Ga2Al5Te10 [R3], (02-21) surface
functional: r2SCAN+rVV10
specific surface energy: 0.4 J/m2